Simulation summary

At the MVS level, a two-dimensional (2D) nanosheet of HgTeSe2 [C2/m] (3L) shows a conduction band minimum below the vacuum level of 4.11 eV.